1. tetragonal VNbWC$_3$ (#107), uniaxial strain ε = +1% along [100]: r2SCAN atomic volume 10 Å3/atom
2. orthorhombic La$_2$Ag$_3$AuSi$_4$ (#21), at a pressure of 3 GPa: r2SCAN atomic volume 19 Å3/atom